Q: What does r²SCAN give for orthorhombic Mg2ZnSn2 (space group Ibam)?
A: The interband ε2 (3 eV) is 16 and the interband ε2 (5 eV) is 3.0.

Task: estimate the r²SCAN+rVV10 result for BaPdBr5 (space group C2/c).
Answer: interband ε2 (3 eV) 3.2 and interband ε2 (5 eV) 0.54

Task: estimate the r²SCAN+rVV10 result for rhombohedral Ba4AuBi2 (space group R-3m).
Answer: interband ε2 (0.5 eV) 12, interband ε2 (0.75 eV) 9.4, interband ε2 (1 eV) 5.3, interband ε2 (1.25 eV) 3.6, interband ε2 (1.5 eV) 4.4 and interband ε2 (2 eV) 6.8

Task: estimate the r²SCAN result for cubic CaAgZnIn (space group F-43m).
Answer: interband ε2 (0.5 eV) 25, interband ε2 (0.75 eV) 26, interband ε2 (1 eV) 27, interband ε2 (1.25 eV) 38, interband ε2 (1.5 eV) 45 and interband ε2 (2 eV) 14

Q: What does r²SCAN give for tetragonal Mg5Cu (space group P4/mmm)?
A: The interband ε2 (3 eV) is 2.7 and the interband ε2 (5 eV) is 1.0.

Task: estimate the r²SCAN result for orthorhombic ZnGaAl14 (space group Amm2).
Answer: interband ε2 (3 eV) 5.9 and interband ε2 (5 eV) 1.2

Q: What does r²SCAN give for cubic Sc3AlN (space group Pm-3m)?
A: The interband ε2 (3 eV) is 12 and the interband ε2 (5 eV) is 5.8.

Q: What does r²SCAN give for orthorhombic CaCo2PtSi2 (space group Imma)?
A: The interband ε2 (0.5 eV) is 54, the interband ε2 (0.75 eV) is 43, the interband ε2 (1 eV) is 26, the interband ε2 (1.25 eV) is 24, the interband ε2 (1.5 eV) is 25 and the interband ε2 (2 eV) is 18.

Q: What does r²SCAN give for hexagonal YCu2Ga (space group P63/mmc)?
A: The interband ε2 (3 eV) is 9.8 and the interband ε2 (5 eV) is 7.9.

Task: estimate the r²SCAN result for hexagonal V5Si3N (space group P63/mcm).
Answer: interband ε2 (3 eV) 12 and interband ε2 (5 eV) 9.1

Task: estimate the r²SCAN result for tetragonal Ni5RhPt4 (space group P4/mmm).
Answer: interband ε2 (3 eV) 12 and interband ε2 (5 eV) 5.1

Q: What does r²SCAN give for La2Ni4AgP3 (space group P-4m2)?
A: The interband ε2 (0.5 eV) is 55, the interband ε2 (0.75 eV) is 25, the interband ε2 (1 eV) is 19, the interband ε2 (1.25 eV) is 20, the interband ε2 (1.5 eV) is 19 and the interband ε2 (2 eV) is 16.

Task: estimate the r²SCAN+rVV10 result for La4BiTeS2 (space group Imma).
Answer: interband ε2 (3 eV) 7.1 and interband ε2 (5 eV) 7.4

Q: What does r²SCAN give for tetragonal Ca2RhCu3Ga4 (space group P-4m2)?
A: The interband ε2 (3 eV) is 6.6 and the interband ε2 (5 eV) is 6.2.

Task: estimate the r²SCAN result for Zr2Ir2Ge (space group C2/c).
Answer: interband ε2 (0.5 eV) 78, interband ε2 (0.75 eV) 56, interband ε2 (1 eV) 42, interband ε2 (1.25 eV) 30, interband ε2 (1.5 eV) 24 and interband ε2 (2 eV) 22

Task: estimate the r²SCAN result for monoclinic La6MgRu2 (space group C2/m).
Answer: interband ε2 (3 eV) 14 and interband ε2 (5 eV) 5.9